According to PET-OMAD-S (machine-learned potential), monoclinic V6GaAl5 in C2/m, no. 12 (remark: doubtful: it relaxed to a cell whose proportions differ from the given one's by over 8%) has a V/N of 13.8 A^3/atom.